## Ca3Sc2HfAs6 (C2/m), (010) surface, 5.9 Å film
r2SCAN+SOC results
work function: 4.05 eV

## CaPPd2Si (I4mm)
DFT (LDA) results
near-Fermi-level density of states (DOS, window half-width ≈ 0.2 eV): 0.447 states/eV per atom

## Pb5SnS5Te (Cm), neutral Pb interstitial, 36-atom cell, from the pure elements
DFT-HSE06 results
remark: doubtful: it includes the strain energy of another functional's geometry
defect formation energy: 1.32 eV

## Cl2I2MoO (P1)
revTPSS results
near-Fermi-level density of states (DOS, window half-width ≈ 0.4 eV): 0.347 states/eV per atom

## In2S3 (indium sulfide) (Cmc21), isolated sheet, thickness of 2 layers
DFT (LDA) results
VBM depth below vacuum: 6.73 eV

## CS3Te3Y8 (R-3m), neutral V_Y center (5-fold site), 30-atom supercell, referenced to the pure elements
PET-OMAD-S (machine-learned potential) results
defect formation energy: 2.00 eV

## NiAs-type titanium monoselenide (P63/mmc), I_Se center, sublattice concentration 1/18
GFN1-xTB (tight binding) results
near-Fermi-level density of states (DOS, window half-width ≈ 0.4 eV): 3.800 states/eV per atom

## Au5In8Sb2 (Cm), neutral In vacancy (site 4 of 8), 45-atom cell
rev-vdW-DF2 results
remark: doubtful
near-Fermi-level density of states (DOS, window half-width ≈ 0.4 eV): 0.343 states/eV per atom

## LaLuP5Y3 (Cm)
TM results
near-Fermi-level density of states (DOS, window half-width ≈ 0.4 eV): 0.120 states/eV per atom

## BiBr6Rh (C2)
r2SCAN+rVV10 results
conduction-band effective mass: 1.54 mₑ

## AgCl6Rb2Rh (P-3m1)
PET-OMat-S+D3(BJ) (machine-learned potential) results
softest optical mode frequency at q = 0 (negative if unstable): 48.18 cm^-1

## Al3Ge2Sc2 (C2/m), (100) surface plane, 4.8-Å-thick slab
DFT-r2SCAN results
surface energy γ: 1.25 J m⁻²

## Cd2S5Te3Zn6 (P3m1), Cu_Zn center (site 5 of 6), sublattice concentration 1/18
DFT (LDA) results
remark: doubtful
net spin magnetic moment per cell: 0.000 μB
maximum local spin moment: 0.000 μB

## Ta3Nb2Au (P4/mmm)
HISS results
near-Fermi-level density of states (DOS, window half-width ≈ 0.4 eV): 0.766 states/eV per atom

## Al2SnZr5 (Fmmm), neutral Sn_Zr center (14-fold site), 32 atoms/cell
DFT-r2SCAN results
average outward breathing displacement of the defect's nearest neighbours: 0.020 Å
largest host-atom relaxation distance: 0.168 Å

## SnPo (F-43m), (110) surface, 5.1 Å film
DFT-PBEsol results
surface energy γ: 0.13 J m⁻²

## Br4Cl2ReTl2 (C2/m), (001) surface plane, 17.7-Å-thick slab
optB88-vdW results
remark: not the ground state
magnetic moment per atom: 0.33 μ_B/atom

## In4GaPSb4 (Cm)
PET-OMat-S+D3(BJ) (machine-learned potential) results
softest optical mode frequency at q = 0 (negative if unstable): 31.47 cm^-1

## As2Ti6Zn (P-62m), (10-10) surface plane, 5.9-Å-thick slab
DFT-PBEsol results
near-Fermi-level density of states (DOS, window half-width ≈ 0.2 eV): 1.950 states/eV per atom

## O6PbRa2Te (Fm-3m), (110) surface plane, 9.2-Å-thick slab
HISS results
VBM depth below vacuum: 5.53 eV

## CaIr2Ti2 (I4/mmm), (100) surface plane, 6.3-Å-thick slab
BLYP results
remark: doubtful: it includes the strain energy of another functional's geometry
surface energy γ: 1.57 J m⁻²

## Pb4S3Se (Pmmm), neutral S_Se center, 32-atom supercell, referenced to the pure elements
r2SCAN+rVV10 results
defect formation energy: -0.15 eV

## I4LiSc (C2/m), isolated sheet, thickness of 2 layers
DFT (LDA) results
remark: doubtful
conduction-band effective mass: 0.67 mₑ

## As7Ga4In3 (R3), neutral As_In center, 28-atom supercell, referenced to the pure elements
vdW-DF2 results
remark: doubtful: it includes the strain energy of another functional's geometry
defect formation energy: 1.36 eV

## GaLa2NiSi2 (Imm2), (010) surface plane, 6.3-Å-thick slab
DFT-HSE06 results
near-Fermi-level density of states (DOS, window half-width ≈ 0.2 eV): 0.661 states/eV per atom

## GeHfTa (P4/nmm), (001) surface plane, 22.2-Å-thick slab
r2SCAN+SOC results
work function: 2.93 eV

## antiferroelectric sodium cyanide, (001) surface plane, 9.7-Å-thick slab
DFT (LDA) results
computed direct band gap: 4.201 eV

## Rh5Ta4 (I4/mmm)
DFT-PBEsol results
softest optical mode frequency at q = 0 (negative if unstable): 75.52 cm^-1

## Pb8S3Se4Te (P4/mmm), Cl substituting for Se (site 2 of 2), 1 in 8
DFT-r2SCAN results
remark: doubtful
net spin magnetic moment per cell: 0.124 μB
maximum local spin moment: 0.019 μB

## F6Mn2Sr (P-31m)
DFT-PBEsol results
softest optical mode frequency at q = 0 (negative if unstable): 83.61 cm^-1

## tetragonal WO3 (P4/ncc), Ru substituting for W, 1 in 8
CAM-B3LYP results
remark: doubtful: the run may have ended in a false, metastable or unconverged electronic or spin state
computed maximum gap around the Fermi energy: 1.053 eV
computed E_LUMO − E_HOMO: 0.000 eV
observed: undoped WO3 (phase not stated): band gap 2.8 eV (orthorhombic)

## InGa6As4Sb3 (P1), neutral Sb-on-Ga antisite (site 2 of 6), 28-atom cell
optB88-vdW results
net spin magnetic moment per cell: 0.094 μB
maximum local spin moment: 0.012 μB